Computed values

optB88-vdW run on WMoS2Se2 (P-6m2), neutral Se-on-S antisite, 24-atom cell, from the pure elements (remark: doubtful: it includes the strain energy of another functional's geometry) finished: defect formation enthalpy ΔHf = 0.77 eV
PBE+D3 run on LiLa4AuO8 (Cmmm, orthorhombic), H_i⁰ defect, 28-atom cell, from the pure elements (remark: doubtful: it includes the strain energy of another functional's geometry) finished: defect formation enthalpy ΔHf = 0.30 eV
PBEsol run on Ge2Si (C2/m), neutral Ge vacancy (next to 3 Ge and 1 Si), under +0.5% of biaxial strain in the (001) plane ({311} on the underlying cubic axes), 36-atom cell, Ge-rich (remark: doubtful) finished: defect formation enthalpy ΔHf = 2.58 eV
r2SCAN+D3(BJ) run on MgCd2S2Se (Cm, monoclinic), Mg_i⁰ defect, under -2.4% of biaxial strain in the (11-20) plane (on the ordered crystal's own axes), 24-atom cell, from the pure elements (remark: doubtful: it includes the strain energy of another functional's geometry) finished: defect formation enthalpy ΔHf = 1.55 eV
rev-vdW-DF2 run on MoGaAs (Fmm2, orthorhombic), Mo_As⁰ defect, under +0.8% of biaxial strain in the (110) plane, 27-atom cell, from the pure elements (remark: doubtful: it includes the strain energy of another functional's geometry) finished: defect formation enthalpy ΔHf = 2.13 eV
PET-MAD-S 1.6 (machine-learned potential) run on WMoGe2Si2 (Cm, monoclinic), Ge_Si⁰ defect (next to 5 Ge, 2 Mo and 3 W), 36-atom cell, from the pure elements finished: defect formation enthalpy ΔHf = 0.61 eV
PET-OMAD-S (machine-learned potential) run on Ti3CN2 (P-3m1, trigonal), V_Ti⁰ defect (next to 6 N), 24-atom cell, from the pure elements finished: defect formation enthalpy ΔHf = 4.70 eV
PBEsol run on WCr3O8 (Cmmm, orthorhombic), V_O⁰ defect (site 1 of 3), 24-atom cell, from the pure elements finished: defect formation enthalpy ΔHf = 4.45 eV
PBE run on Pt, V_Pt⁰ defect, 27-atom cell, from the pure elements finished: defect formation enthalpy ΔHf = 0.70 eV [experiment: Pt (fcc, Fm-3m): vacancy formation energy 1.32 eV]
rev-vdW-DF2 run on ordered AlSe0.5S0.5 (P-6m2, hexagonal), Se_S⁰ defect, 32-atom cell, from the pure elements (remark: doubtful: it includes the strain energy of another functional's geometry) finished: defect formation enthalpy ΔHf = 0.59 eV
SevenNet-0 (machine-learned potential) run on ordered Cd0.25Zn0.75O (P3m1, trigonal), V_O⁰ defect (site 3 of 8), 48-atom cell, from the pure elements finished: defect formation enthalpy ΔHf = 4.50 eV
PBEsol run on ordered ZnS0.5Se0.5 (P-4m2, tetragonal), S_Se⁰ defect, 32-atom cell, from the pure elements finished: defect formation enthalpy ΔHf = -0.31 eV